According to optB88-vdW, 6R-TaSe2 [R3m] has a density of states within about 0.4 eV of the Fermi level of 0.556 states/eV per atom.